DFT results

With PET-OMAD-S (machine-learned potential), we obtain for Ag2Cu2ZnCd in Imm2 an excess enthalpy over a mechanical mixture of Imma AgCuCd and Imma AgCuZn of 1.339 meV/atom.